Simulation summary

a free-standing (101) film of 6 cation layers cut from tetragonal (P42/nmc) Hf0.5Zr0.5O2, indexed on a 3.6 × 3.6 × 5.2 Å cell, Hf and Zr in alternate planes, bare, doped with 1 N for O and 1 F for O per 45 Å² cell, dopants in the second cation layer / one-shot HSE06 on r²SCAN+rVV10 orbitals and geometries (remark: not checked against measurements; the doped film is only metastable) / N solution energy with HF and NH3 as sources and H2O as sink 1.282 eV per N
M-phase (P21/c) ZrO2 (111) film with 6 layers of metal ions and vacuum on both sides, bare, doped with 2 N for O and 1 O vacancy per 49 Å² cell, dopants in the middle layers / r²SCAN on r²SCAN+rVV10 geometries (remark: not checked against measurements) / dissolution energy of N from NH3 with formation of H2O 3.183 eV per N / magnitude of the doping-induced change in the vacuum-level step 0.01 eV